NbW₂Ni₃B₃ (Amm2) by DFT-PBE → mass per unit volume 11.55 g/cm^3, ΔE vs. competing phases 89 meV atom⁻¹, E_coh 6.68 eV atom⁻¹, DOS(EF) 0.69 per eV per atom
LaBC7 (Ama2) by DFT-PBE → mass per unit volume 3.69 g/cm^3, ΔE vs. competing phases 47 meV atom⁻¹, E_coh 7.38 eV atom⁻¹, DOS(EF) 0.24 per eV per atom
Li₉Sn₂Si (P3̄m1) by DFT (r2SCAN) → mass per unit volume 2.70 g/cm^3, ΔE vs. competing phases 10 meV atom⁻¹, E_coh 2.49 eV atom⁻¹, DOS(EF) 0.22 per eV per atom
Ca₂Ni₃O₈ (R3̄m) by r²SCAN+rVV10 → mass per unit volume 4.44 g/cm^3, E_coh 4.94 eV atom⁻¹
AgHg₂Xe₂I₅ (P1) by r²SCAN+D4 → mass per unit volume 5.15 g/cm^3, ΔE vs. competing phases 18 meV atom⁻¹
niobium(V) oxychloride (P4̄2₁m), non-spin-polarized by r²SCAN+rVV10 → mass per unit volume 3.14 g/cm^3, E_coh 4.69 eV atom⁻¹; vs experiment: NbOCl3 (P42/mnm): density = 3.05 g/cm³
LiFeSe₄O₁₀ (Pnc2) by r²SCAN+U → mass per unit volume 4.24 g/cm^3, ΔE vs. competing phases 3 meV atom⁻¹
Cu₂MnF₆ (P2₁/c) by DFT (r2SCAN) → mass per unit volume 4.62 g/cm^3, ΔE vs. competing phases 3 meV atom⁻¹, E_coh 4.00 eV atom⁻¹, DOS(EF) 0.12 per eV per atom
La₃O₄Br (Cmcm) by r²SCAN+rVV10 → mass per unit volume 5.65 g/cm^3, ΔE vs. competing phases 11 meV atom⁻¹, E_coh 6.77 eV atom⁻¹
Li₅Cu₃Re₈O₃₂ (P2/m) by DFT (r2SCAN) → mass per unit volume 5.75 g/cm^3, ΔE vs. competing phases 13 meV atom⁻¹, E_coh 5.33 eV atom⁻¹
Pt₃CuB (P6̄2m) by DFT (r2SCAN) → mass per unit volume 16.10 g/cm^3, ΔE vs. competing phases 43 meV atom⁻¹, E_coh 5.63 eV atom⁻¹, DOS(EF) 0.38 per eV per atom
Ba₂NiGe₃ (Fmmm) by DFT (r2SCAN) → mass per unit volume 5.81 g/cm^3, ΔE vs. competing phases 38 meV atom⁻¹, E_coh 3.97 eV atom⁻¹, DOS(EF) 0.70 per eV per atom